Calculated properties

RPA, on RPBE's structures run on ErCu4Be in P-6m2, (10-10) surface, sites: 1 finished: ΔE_ads of NH3 at the RPA level = -1.04 eV